First-principles data

r²SCAN gives TiRh4Zn2Ge [P4/mmm, #123] (ε_biax = +1% in the (001) plane) a unit-cell parameter a of 4.252 Å, a lattice constant c of 6.059 Å, a density ρ of 10.05 g/cm^3, an avg. NN distance r_NN of 2.599 Å, a shortest Ti–neighbor distance in the first coordination shell of 2.634 Å and a d_max from Ti to its first coordination shell of 2.634 Å. PBEsol predicts that CaZnSi [P-6m2, #187] has a volume per atom of 20.8 Å³ per atom. LDA predicts that CrAg5 [Cmmm] (spins 120° spiral) has a magnetic moment of 0.00 Bohr magnetons per atom. PET-OMAD-S (machine-learned potential) gives Mg3S2Te [Immm, #71] a Hill-averaged shear modulus G_H of 39.69 GPa, a Young's modulus (Voigt–Reuss–Hill average) of 98.78 GPa, a Poisson's ratio from the Hill-averaged bulk and shear moduli of 0.244, a longitudinal wave velocity of the polycrystalline aggregate of 5.689 km s⁻¹, a S-wave velocity of the polycrystalline material of 3.308 km s⁻¹ and a θ_D from elastic constants of 401.3 K.